## intermetallic RhCo [P-6m2], +1% (0001) biaxial strain
PBE results
D(E) averaged from about 0.2 eV below to about 0.2 eV above EF: 1.177 states/eV per atom
average band velocity magnitude at EF: 3.420 10⁵ m/s
spin polarization near the Fermi level: -7.03 %
maximum spin magnetic moment on a single atom: 1.911 Bohr magnetons

## titanium niobium nitride (Ti3Nb2N5) [Immm]
r2SCAN results
D(E) averaged from about 0.2 eV below to about 0.2 eV above EF: 0.447 states/eV per atom

## SiC [Cm], under uniaxial strain of +1.6% in the [010] direction, other dimensions fixed
PBEsol results
D(E) averaged from about 0.2 eV below to about 0.2 eV above EF: 0.208 states/eV per atom
energy relative to the unstrained structure: 1.866 meV/atom
σ (uniaxial, tension positive): 4.356 GPa

## intermetallic MnCoNi [P3m1], +3% biaxial (0001) strain at constant perpendicular cell length
r2SCAN results
D(E) averaged from about 0.2 eV below to about 0.2 eV above EF: 1.009 states/eV per atom
average band velocity magnitude at EF: 2.205 10⁵ m/s
spin polarization near the Fermi level: -60.31 %
maximum spin magnetic moment on a single atom: 3.235 Bohr magnetons